{"compound": "ZnInGaO4", "space_group": "R3m", "system": "Ti on Zn's site, ordered model, charge +2", "method": "r2SCAN", "distance from Ti to O (the 3 nearest O) [Å]": 1.86, "stretching force constant between Ti and O (the 3 nearest O) [eV/Å²]": 14.3, "distance from Ti to O (the 4th nearest O) [Å]": 1.86, "stretching force constant between Ti and O (the 4th nearest O) [eV/Å²]": 12.8, "distance from Ti to O (the 5th nearest O) [Å]": 2.33, "stretching force constant between Ti and O (the 5th nearest O) [eV/Å²]": -1.1}